Simulation summary

When VOF (Pna21) is calculated with r2SCAN+rVV10, the density ρ is 4.49 g/cm³, the energy relative to competing phases is 58 meV/atom and the cohesive energy of the solid is 5.84 eV atom⁻¹. In experiments on VOF (rutile, P42/mnm), the density is 4.41 g/cm³ (X-ray density, X-ray cell).

We ran r2SCAN meta-GGA on Sr4Rh3 (I-43d) and found that its density ρ is 5.81 g/cm³, its energy relative to competing phases is 246 meV/atom, its cohesive energy of the solid is 3.34 eV atom⁻¹ and its N(E_F) is 1.06 per eV per atom.

When H8N2S4 (C2) is calculated with r2SCAN+rVV10, the density ρ is 1.50 g/cm³, the energy relative to competing phases is 21 meV/atom and the cohesive energy of the solid is 3.18 eV atom⁻¹.

When CaLaBi intermetallic (I4/mmm) is calculated with r2SCAN meta-GGA, the density ρ is 6.37 g/cm³, the energy relative to competing phases is 12 meV/atom, the cohesive energy of the solid is 3.68 eV atom⁻¹ and the N(E_F) is 0.55 per eV per atom.

We ran r2SCAN meta-GGA on Ca2YNi intermetallic (Cmcm) and found that its density ρ is 3.04 g/cm³, its energy relative to competing phases is 20 meV/atom, its cohesive energy of the solid is 3.40 eV atom⁻¹ and its N(E_F) is 0.77 per eV per atom.

We ran r2SCAN meta-GGA on ThFeCo4 intermetallic (P-6m2) and found that its density ρ is 10.04 g/cm³, its energy relative to competing phases is 90 meV/atom, its cohesive energy of the solid is 4.97 eV atom⁻¹ and its N(E_F) is 1.39 per eV per atom.

We ran r2SCAN+U+rVV10 on the bismuth manganese gallium oxide Bi2MnGaO6 (Pc) and found that its density ρ is 8.28 g/cm³ and its energy relative to competing phases is 44 meV/atom.

We ran GGA-PBE on the cesium manganese iodide Cs2MnI4 (P2_1/m) and found that its density ρ is 3.79 g/cm³, its energy relative to competing phases is -19 meV/atom and its cohesive energy of the solid is 2.65 eV atom⁻¹.

We ran r2SCAN+rVV10 on Na4AuSb2 (R-3m) and found that its density ρ is 4.14 g/cm³, its energy relative to competing phases is 90 meV/atom, its cohesive energy of the solid is 2.41 eV atom⁻¹ and its N(E_F) is 0.41 per eV per atom.

When the barium manganese oxide BaMn4O5 (Immm) is calculated with r2SCAN+U, the density ρ is 5.65 g/cm³ and the energy relative to competing phases is 41 meV/atom.

We ran r2SCAN+U on the rubidium vanadium iodide RbVI3 (P6_3/mmc) and found that its density ρ is 4.38 g/cm³ and its energy relative to competing phases is 9 meV/atom.

When NbIBr3 (P-1) is calculated with r2SCAN meta-GGA, the density ρ is 4.60 g/cm³, the energy relative to competing phases is 23 meV/atom and the cohesive energy of the solid is 3.27 eV atom⁻¹.

When the barium lutetium vanadium oxide Ba2LuVO6 (Fm-3m) is calculated with r2SCAN+rVV10, the density ρ is 7.30 g/cm³, the energy relative to competing phases is 63 meV/atom and the cohesive energy of the solid is 6.40 eV atom⁻¹.

When the potassium manganese oxide KMn3O6 (Cmcm) is calculated with r2SCAN meta-GGA, the density ρ is 3.58 g/cm³, the energy relative to competing phases is 5 meV/atom and the cohesive energy of the solid is 4.84 eV atom⁻¹.

When the lanthanum gold arsenide LaAuAs (P-3m1) is calculated with GGA-PBE, the density ρ is 9.36 g/cm³, the energy relative to competing phases is 72 meV/atom, the cohesive energy of the solid is 4.40 eV atom⁻¹ and the N(E_F) is 0.69 per eV per atom.

We ran r2SCAN meta-GGA on the calcium neptunium oxide CaNp2O6 (C2/c) and found that its density ρ is 8.65 g/cm³, its energy relative to competing phases is 6 meV/atom and its cohesive energy of the solid is 6.49 eV atom⁻¹.